Calculated properties

formula  system  theory  remark  NQCC C_Q for ¹⁷O [MHz]  quadrupolar asymmetry parameter ηQ
a-InGaZnO₄ obtained at a quenching rate of 270 K ps⁻¹  O atom (bonded to 1 In and 2 Ga; 2.63 Å from the defect) at an O vacancy holding one H (charge +1; as H on metal; the missing O was bonded to 2 In and 1 Zn; nearest metals Zn at 1.9 Å, In at 2.1 Å, In at 2.3 Å, Ga at 3.2 Å and Ga at 3.3 Å)  r2SCAN  such values missed their lab check; a learned potential made the glass  5.27  0.46